Computed values

According to PBEsol, the Si impurity on the (111) surface of Co (cobalt) (space group Fm3̄m) (Si substituting for a surface-layer Co atom at the foot of the close-packed B-type step (triangular microfacet) on unreconstructed vicinal (332), terrace width 11.3 Å, one Si per 7.3 Å of step) has a magnetic moment on the Si atom of 0.1 Bohr magnetons.